DFT results

CH3NCH2 adsorbed on the Al-terminated NiAl(100) surface by r²SCAN+rVV10//rev-vdW-DF2 (remark: the same calculation in rev-vdW-DF2 missed its lab check on binding energies) => ΔG_ads (harmonic approximation, 200 °C, 10 Pa) -1.54 eV, ΔG_ads (harmonic approximation, 300 °C, 10 Pa) -1.26 eV, ΔG_ads (harmonic approximation, 400 °C, 10 Pa) -0.99 eV
Al(N(CH3)2)2(dmap) adsorbed on Al-terminated Ni2Al3(10-11), dmap: 1-dimethylamino-2-propoxide by optB88-vdW//rev-vdW-DF2 (remark: the same calculation in rev-vdW-DF2 missed its lab check on binding energies) => ΔG_ads (harmonic approximation, 200 °C, 10 Pa) -1.52 eV, ΔG_ads (harmonic approximation, 300 °C, 10 Pa) -1.18 eV, ΔG_ads (harmonic approximation, 400 °C, 10 Pa) -0.85 eV
adsorbed cyclo[CH2CH2CH2CH2CH2CH2CHCH] on η2-phase CuAl(001) with Al/Cu termination (lattice axes ordered b < c < a) by r²SCAN+rVV10//rev-vdW-DF2 (remark: the same calculation in rev-vdW-DF2 missed its lab check on binding energies) => ΔG_ads (harmonic approximation, 200 °C, 10 Pa) 0.01 eV, ΔG_ads (harmonic approximation, 300 °C, 10 Pa) 0.30 eV, ΔG_ads (harmonic approximation, 400 °C, 10 Pa) 0.58 eV
MoOBr4 adsorbed on Si-terminated Mo5Si3(110) by r²SCAN+rVV10//rev-vdW-DF2 (remark: the same calculation in rev-vdW-DF2 missed its lab check on binding energies) => ΔG_ads (harmonic approximation, 200 °C, 10 Pa) -2.75 eV, ΔG_ads (harmonic approximation, 300 °C, 10 Pa) -2.45 eV, ΔG_ads (harmonic approximation, 400 °C, 10 Pa) -2.16 eV
O2 adsorbed on Al/Cu-terminated θ-CuAl2(101) by RPBE//rev-vdW-DF2 (remark: the same calculation in rev-vdW-DF2 missed its lab check on binding energies; some starts fell apart, so it may be short-lived) => ΔG_ads (harmonic approximation, 200 °C, 10 Pa) -1.12 eV, ΔG_ads (harmonic approximation, 300 °C, 10 Pa) -0.87 eV, ΔG_ads (harmonic approximation, 400 °C, 10 Pa) -0.63 eV
CF3CHO/Rh(100) by optB88-vdW//rev-vdW-DF2 (remark: the same calculation in rev-vdW-DF2 missed its lab check on binding energies) => ΔG_ads (harmonic approximation, 200 °C, 10 Pa) -0.15 eV, ΔG_ads (harmonic approximation, 300 °C, 10 Pa) 0.14 eV, ΔG_ads (harmonic approximation, 400 °C, 10 Pa) 0.42 eV
CH3CH(CH3)OH/Pt(111) by rev-vdW-DF2 (remark: this method missed its lab check on binding energies) => ΔG_ads (harmonic approximation, 200 °C, 10 Pa) 0.48 eV, ΔG_ads (harmonic approximation, 300 °C, 10 Pa) 0.72 eV, ΔG_ads (harmonic approximation, 400 °C, 10 Pa) 0.96 eV
NO adsorbed on Al/Ru-terminated RuAl(110) by r²SCAN+rVV10//rev-vdW-DF2 (remark: the same calculation in rev-vdW-DF2 missed its lab check on binding energies; the slab's lower magnetic state isn't used) => ΔG_ads (harmonic approximation, 200 °C, 10 Pa) -1.68 eV, ΔG_ads (harmonic approximation, 300 °C, 10 Pa) -1.44 eV, ΔG_ads (harmonic approximation, 400 °C, 10 Pa) -1.21 eV
Al(C2H5)F2/D0_23-ZrAl3(110) (Al-terminated) by RPBE//rev-vdW-DF2 (remark: the same calculation in rev-vdW-DF2 missed its lab check on binding energies) => ΔG_ads (harmonic approximation, 200 °C, 10 Pa) 0.08 eV, ΔG_ads (harmonic approximation, 300 °C, 10 Pa) 0.36 eV, ΔG_ads (harmonic approximation, 400 °C, 10 Pa) 0.64 eV
C2H2 adsorbate on a Si/Ti-terminated (131) slab of C54-type TiSi2 (bulk axes a < b < c) by optB88-vdW//rev-vdW-DF2 (remark: the same calculation in rev-vdW-DF2 missed its lab check on binding energies) => ΔG_ads (harmonic approximation, 200 °C, 10 Pa) -1.55 eV, ΔG_ads (harmonic approximation, 300 °C, 10 Pa) -1.29 eV, ΔG_ads (harmonic approximation, 400 °C, 10 Pa) -1.03 eV
SiH2F2(ads) on HfSi(210) (Si-term., b < c < a) by RPBE//rev-vdW-DF2 (remark: the same calculation in rev-vdW-DF2 missed its lab check on binding energies; some starts fell apart, so it may be short-lived) => ΔG_ads (harmonic approximation, 200 °C, 10 Pa) 0.58 eV, ΔG_ads (harmonic approximation, 300 °C, 10 Pa) 0.84 eV, ΔG_ads (harmonic approximation, 400 °C, 10 Pa) 1.10 eV